Simulation summary

Calculations on ZrTi2 in P6/mmm (+1% biaxial strain in the (0001) plane) with PBEsol yield a volume of 18.8 Å³/atom.
With PBE+D3(BJ), we obtain for HfNbSn₂S₈ in Cm (-0.5% biaxial strain in the (100) plane) a volume of 21.6 Å³/atom.
Calculations on Sr3Zr2SnO9 in P4/mmm with PBEsol yield a volume of 13.9 Å³/atom.
With PBEsol, we obtain for CoPt2Ni2Si4 in P3m1 (+1% uniaxial strain along [0001]) a volume of 13.8 Å³/atom.